With LAK on r2SCAN geometries, we obtain for a Zn atom (neighbours O at 1.93, 2.06, 2.11 and 2.44 Å; H at 1.71 Å; nearest metal Zn at 2.72 Å; 1.71 Å from the defect) at an O vacancy holding two H (charge 0; as two H on metals; the missing O was bonded to 2 In, 1 Ga and 1 Zn; nearest metals Ga at 2.1 Å, In at 2.2 Å, Zn at 2.3 Å, In at 2.5 Å and Zn at 3.2 Å) in InGaZnO4 in the amorphous phase (remark: such values missed their lab check; a learned potential made the glass) a quadrupole coupling C_Q of ⁶⁷Zn of -14.2 MHz and a field-gradient asymmetry η of 0.53.